Randomly placed Ti atoms on Al sites in Al2Ti (space group Cmmm) (6.2 per 100 lattice sites, or 9% of the Al sites, begun with parallel moments) was studied in DFT-PBEsol (remark: relaxed without spin), where its d_min(Ti–Ti) equals 2.68 angstrom, its shortest Ti–Al distance equals 2.69 angstrom and its d_min(Al–Al) equals 2.69 angstrom.